Within LDA, Al2Os (Immm) is found to have a density of states N(E) averaged over approximately EF ± 0.4 eV of 0.669 states/eV per atom and a largest local spin magnetic moment μ_spin of 0.000 μ_B. Within PBEsol, As3Ga5P3Sb (P3m1) (at 4.5 gigapascals) is found to have a density of states N(E) averaged over approximately EF ± 0.4 eV of 0.250 states/eV per atom. Within PBEsol, AgSn3 (Pm-3m) is found to have a mean carrier speed at the Fermi energy of 8.334 10⁵ m/s. La2O6PbTi (I4/m) was studied in PBE, where its reciprocal of the direction-averaged inverse hole effective mass equals 0.565 m0. AuNaO8Re2 (I-4) (at 4.5 gigapascals) was studied in r2SCAN, where its CBM effective mass equals 0.87 m0. Within PBE+D3(BJ), I6TiV (P-31m) (+0.5% axial strain in the [0001] direction) is found to have an average volume per atom of 34 Å³/atom. MoS8Ta2W (P3m1) (at 1 gigapascals) was studied in rev-vdW-DF2, where its average volume per atom equals 18 Å³/atom. Within EAM (force field), AgAl3Cu3Pt5 (P2/m) (-1% biaxial strain parallel to (100)) (remark: doubtful: it relaxed to a cell whose proportions differ from the given one's by over 8%) is found to have an average volume per atom of 14 Å³/atom. Within vdW-DF-C09, MgO6Zn5 (P3m1) is found to have an average volume per atom of 12 Å³/atom. Within PBEsol, CdPbS2 (Pmn21) is found to have a calculated density of 6.752 g/cm^3, a mean distance to the closest neighbouring atom of 2.691 Å, a cell length a of 3.875 Å, a b-axis length of 7.093 Å, a lattice parameter c of 6.867 Å and a mean distance between the S site and its first-shell neighbors of 2.820 Å. WHf3Se2Te6 (P3m1) was studied in r2SCAN+rVV10 (remark: doubtful: it includes the strain energy of another functional's geometry), where its E_form equals -0.7 eV per atom. CdIr4 (R-3m) (-1.5% biaxial strain parallel to (0001)) was studied in r2SCAN, where its relative change in the (0001) interplanar spacing equals 1.002 %.